Calculated properties

## InMn<sub>3</sub>Sb<sub>5</sub> (#191)
r²SCAN results
magnitude of C<sub>Q</sub>(In): 51.1 MHz
frequency of the uppermost In NQR line: 8.51 MHz

## PdNaH<sub>2</sub> (#123)
r²SCAN results
DOS at E<sub>F</sub>: 0.13 per eV per atom

## CuYbGe (#194)
r²SCAN results
product of resistivity and electron mean free path along the least favourable axis: 17.0 ×10⁻¹⁶ Ω m²

## Y<sub>5</sub>CsS<sub>8</sub> (#12)
r2SCAN+rVV10 results
single-crystal elastic constant C11: 82.3 GPa
single-crystal elastic constant C12: 30.0 GPa
single-crystal elastic constant C13: 29.0 GPa
single-crystal elastic constant C22: 108 GPa
single-crystal elastic constant C23: 23.0 GPa
single-crystal elastic constant C33: 68.6 GPa